Crystal, Space group, Theory, G_VRH [GPa], Young's modulus (Voigt–Reuss–Hill average) [GPa], C11 [GPa], C12 [GPa], C13 [GPa], C33 [GPa]
LiYAl4, P-3m1, PET-OMat-S (machine-learned potential), 36.96, 92.90, 127.0, 34.36, 31.73, 123.8